DFT results

Compound & Symmetry & System & Theory & Remark & Result \\
\hline
α-quartz SiO2 & P3221 & Al on Si's site next to As on Si's site, in its lowest form at each charge & r2SCAN & not checked against measurements & P$_{min}$ (q = 0), lowest principal value of the elastic dipole tensor P$_{ij}$ (P > 0 for expansion) -0.9 eV; second-largest principal component of the elastic dipole tensor for charge state 0 (positive if the defect expands the lattice) 1.5 eV; largest principal value of the elastic dipole tensor in charge state 0 (positive for lattice expansion) 3.0 eV \\
α-Al2O3 & R-3c & Ca on Al's site next to Cl on O's site, in its lowest form at each charge & DD-r2SCAN & the supercell may bias an open shell's anisotropy; not checked against measurements & lowest eigenvalue of the elastic dipole tensor in charge state +2, with the Fermi level at the VBM (positive for lattice expansion) 29.6 eV; middle principal elastic dipole moment at charge +2, Fermi level at VBM (sign convention: positive expands the crystal) 39.8 eV; maximum principal elastic dipole, charge +2, E$_{F}$ − E$_{VBM}$ = 0 (positive for expansion) 54.8 eV \\